* 1T-NbSe2 [P-3m1], at 4 GPa: DFT (LDA) N(E) within ~0.2 eV of E_F 0.515 states/eV per atom, mean Fermi velocity ⟨v_F⟩ 5.499 10⁵ m/s
* AsAuSr2 [Fm-3m], same cell size and shape as Ba2AuAs: DFT-HSE06 average nearest-neighbor distance 3.462 Å, mean distance d_avg of the 8 nearest atoms from the Sr site 3.462 Å
* Li2BaTiO4 [I-42m]: DFT-HSE06 calculated E_g 6.08 eV
* diindium trisulfide [C2/m], (001) plane strained biaxially by +2%: r2SCAN+D3(BJ) calculated E_g (direct) 1.395 eV; vs experiment: unstrained In2S3 (β, tetragonal, spinel type, I41/amd): smallest direct gap 2.03 eV
* BaCa3MgTe5 [Cm]: DFT-r2SCAN formation enthalpy -1.73 eV/atom
* zirconium(IV) selenide [R-3m], pressurized to 2 GPa: r2SCAN+rVV10 average volume per atom 25.0 Å^3/atom
* RuZr5 [Cmmm], same cell size and shape as Nb5Ru: DFT-r2SCAN average nearest-neighbor distance 2.731 Å, mean distance between the Zr site and its first-shell neighbors 2.999 Å
* Fe6SnGe [P4/mmm]: DFT-PBEsol aggregate shear-wave velocity V_S 2.726 km/s, elastic Debye temperature θ_D 395.4 K
* stannite Cu2HgSnSe4 [I-42m], +1% uniaxial strain along [110]: DFT-r2SCAN (remark: without LO-TO splitting) highest optical phonon frequency at Γ 228 cm-1
* tellurium [P4_1]: rVV10 D_calc 5.893 g/cc, a 4.420 Å, unit-cell edge length c 7.364 Å; vs experiment: Te (A8, P3121): density 6.23 g/cm³ (X-ray)
* MgSb2 [Pna2_1]: DFT (LDA) harmonic average of the effective mass of holes over crystal directions 0.590 m_e
* CdPb4STe4 [R-3m], (0001) plane strained biaxially by -1.6%: DFT (LDA) strain-induced change in total energy 3.553 meV atom⁻¹, average in-plane stress (tensile positive) -1.208 GPa
* Ge2Hf3SiW3 [P-62m], same cell size and shape as Ti3W3Ge2Si: SCAN N(E) within ~0.2 eV of E_F 0.793 states/eV per atom
* Al3GaGeSb2Te [Cm]: DFT-r2SCAN formation enthalpy -0.26 eV/atom
* Au2Cu2SbSn [I4mm]: PBEsol+D3(BJ) N(E) within ~0.2 eV of E_F 0.309 states/eV per atom
* F2H3K5 [C2/m]: r2SCAN+SOC (remark: doubtful: it includes the strain energy of another functional's geometry) formation enthalpy -1.34 eV/atom